Computed values

Compound; Space group; Case; Theory; Result
Sr2Pt2In; C2/c; (100) surface, 14.9 Å film; DFT (PBEsol); density of states within about 0.2 eV of the Fermi level 0.498 states/eV per atom
Ga5NPAs3; Cm; (010) surface, 5.7 Å film; WC; theoretical smallest direct gap 0.784 eV